First-principles data

compound; space group; case; theory; remark; result
orthorhombic RhPd3; No. 59; constrained to the RhNi3 lattice; MACE-MPA-0 (machine-learned potential); -; "GH 173.1 GPa; E_Hill 473.1 GPa; Poisson's ratio (Hill) 0.367; longitudinal sound velocity vl (polycrystalline) 7.459 km/s; vt (polycrystal) 3.422 km/s; Debye temperature from elastic wave velocities 503.5 K"
hexagonal GdSH; No. 187; -; MACE-MPA-0 (machine-learned potential); -; "GH 64.83 GPa; E_Hill 155.2 GPa; C11 178.6 GPa; C12 51.46 GPa; C13 28.44 GPa; C33 193.9 GPa"
orthorhombic Ag2SiSSe2; No. 36; -; PET-OMAD-S (machine-learned potential); -; "GH 15.84 GPa; E_Hill 43.26 GPa; Poisson's ratio (Hill) 0.365; longitudinal sound velocity vl (polycrystalline) 3.739 km/s; vt (polycrystal) 1.722 km/s; Debye temperature from elastic wave velocities 204.7 K"
tetragonal Zn2PbSe4; No. 121; constrained to the Zn2SnSe4 lattice; DFT-PBEsol; doubtful: differences from other cells or methods may come from unequal k-meshes, smearings or other settings; "GH 18.92 GPa; E_Hill 47.77 GPa; C11 47.01 GPa; C12 21.08 GPa; C13 28.71 GPa; C33 53.69 GPa"
rhombohedral PbGe11Si2; No. 160; -; PET-OMat-S (machine-learned potential); -; "GH 34.07 GPa; E_Hill 84.56 GPa; C11 103.7 GPa; C12 26.61 GPa; C13 30.70 GPa; C33 106.2 GPa"
tetragonal Ir5Ag; No. 123; -; MACE-MPA-0 (machine-learned potential); -; "GH 116.2 GPa; E_Hill 304.8 GPa; C11 562.5 GPa; C12 161.8 GPa; C13 176.1 GPa; C33 340.9 GPa"
tetragonal BaAu2F12; No. 115; -; PET-MAD-S 1.6+D3(BJ) (machine-learned potential); -; "GH 4.80 GPa; E_Hill 13.22 GPa; C11 22.83 GPa; C12 18.45 GPa; C13 13.65 GPa; C33 23.11 GPa"
tetragonal Mo2NbGe2; No. 127; -; SevenNet-l3i5 (machine-learned potential); -; "GH 63.07 GPa; E_Hill 169.2 GPa; C11 254.5 GPa; C12 125.9 GPa; C13 149.2 GPa; C33 246.7 GPa"
Ba2Lu2S5; Ima2; -; SevenNet-0 (machine-learned potential); -; "GH 17.62 GPa; E_Hill 46.50 GPa; Poisson's ratio (Hill) 0.320; longitudinal sound velocity vl (polycrystalline) 3.707 km/s; vt (polycrystal) 1.908 km/s; Debye temperature from elastic wave velocities 204.9 K"
Nb4Ge4BiSb3; I4mm; -; PET-OMat-S (machine-learned potential); -; "GH 66.19 GPa; E_Hill 166.9 GPa; C11 227.9 GPa; C12 36.01 GPa; C13 76.12 GPa; C33 216.3 GPa"
tetragonal RbKTiCl6; No. 82; constrained to the RbKZrCl6 lattice; DFT-PBEsol; -; "GH 2.75 GPa; E_Hill 7.15 GPa; C11 13.43 GPa; C12 2.70 GPa; C13 3.36 GPa"
Cu2HgGeSe3Te; Aem2; -; PET-MAD-S 1.6 (machine-learned potential); -; "GH 21.13 GPa; E_Hill 56.36 GPa; maximum zone-centre vibrational frequency of the computational cell 248.2 1/cm; total energy with respect to the Cm-ordered phase 2.006 meV per atom; Poisson's ratio (Hill) 0.333; longitudinal sound velocity vl (polycrystalline) 3.618 km/s"
orthorhombic Rb4AuI2Cl; No. 74; -; PET-OMat-S (machine-learned potential); -; "GH 5.00 GPa; E_Hill 12.72 GPa; maximum zone-centre vibrational frequency of the computational cell 94.23 1/cm; total energy with respect to the P2/m-ordered phase 2.371 meV per atom; Poisson's ratio (Hill) 0.271; longitudinal sound velocity vl (polycrystalline) 2.088 km/s"
hexagonal YZnIn; No. 194; -; PET-MAD-S 1.6 (machine-learned potential); -; "GH 48.66 GPa; E_Hill 117.0 GPa; E − E(C2/m) -5.24 meV per atom; Poisson's ratio (Hill) 0.203; longitudinal sound velocity vl (polycrystalline) 4.439 km/s; vt (polycrystal) 2.711 km/s"
tetragonal IrPtNi4Al6; No. 107; -; PET-OMat-S (machine-learned potential); -; "GH 52.61 GPa; E_Hill 143.2 GPa; C11 281.2 GPa; C12 68.65 GPa; C13 162.6 GPa; C33 195.4 GPa"
orthorhombic Ba2SrZn3In9; No. 42; -; PET-MAD-S 1.6 (machine-learned potential); -; "GH 26.98 GPa; E_Hill 67.23 GPa; Poisson's ratio (Hill) 0.246; longitudinal sound velocity vl (polycrystalline) 3.494 km/s; vt (polycrystal) 2.028 km/s; Debye temperature from elastic wave velocities 223.7 K"
tetragonal Fe4Ni; No. 87; -; SevenNet-l3i5 (machine-learned potential); -; "GH 49.30 GPa; E_Hill 128.8 GPa; C11 173.2 GPa; C12 43.46 GPa; C13 103.3 GPa; C33 181.0 GPa"
tetragonal YTaGe; No. 129; -; MACE-MPA-0 (machine-learned potential); -; "GH 51.41 GPa; E_Hill 133.2 GPa; C11 160.3 GPa; C12 128.7 GPa; C13 59.12 GPa; C33 170.1 GPa"
trigonal Sr3Mg2Ag2As4; No. 164; -; PET-OMat-S+D3(BJ) (machine-learned potential); -; "GH 33.86 GPa; E_Hill 83.87 GPa; C11 115.5 GPa; C12 39.47 GPa; C13 31.43 GPa; C33 65.95 GPa"
rhombohedral Hg5Se4Te; No. 160; -; PET-MAD-S 1.6 (machine-learned potential); -; "GH 12.64 GPa; E_Hill 34.60 GPa; C11 65.75 GPa; C12 34.65 GPa; C13 30.80 GPa; C33 71.46 GPa"
HgZn3Te4; I-42m; -; PET-OMAD-S+D3(BJ) (machine-learned potential); -; "GH 19.27 GPa; E_Hill 51.38 GPa; C11 66.85 GPa; C12 43.56 GPa; C13 43.69 GPa; C33 65.84 GPa"
tetragonal Ta5W4Mo; No. 123; -; PET-MAD-S 1.6 (machine-learned potential); -; "GH 60.85 GPa; E_Hill 164.5 GPa; C11 260.0 GPa; C12 147.5 GPa; C13 147.2 GPa; C33 260.1 GPa"
tetragonal LiAgB2S4; No. 82; -; PET-MAD-S 1.6 (machine-learned potential); -; "GH 35.68 GPa; E_Hill 93.04 GPa; C11 130.1 GPa; C12 49.06 GPa; C13 65.15 GPa; C33 95.54 GPa"
Sr2CuN2O8; C2/m; -; MACE-MPA-0 (machine-learned potential); -; "GH 21.21 GPa; E_Hill 56.64 GPa; Poisson's ratio (Hill) 0.335; longitudinal sound velocity vl (polycrystalline) 4.845 km/s; vt (polycrystal) 2.412 km/s; Debye temperature from elastic wave velocities 335.7 K"